First-principles data

With SOGGA, we obtain for the As_i (q = 0) defect in Ga2Al5As7 (space group Cm) (42-atom cell) a net spin moment of the cell of 1 μB and a largest spin moment on one atom of 0.266 μB.

Calculations on Mg2MnCoNi4N2 (space group I4/mmm) with SCAN (remark: not the ground state) yield a magnetic moment of 0.54 μB/atom.

Calculations on Li5CaZn5Sn (space group Cm) with r²SCAN yield a transverse speed of sound in a polycrystal of 1.982 km/s and an elastic Debye temperature of 253.5 K.

With HSE06, we obtain for Ga substituting for C in NaHCN2 (space group Pbcm) (1 in 8) a substitution energy of 3.96 eV.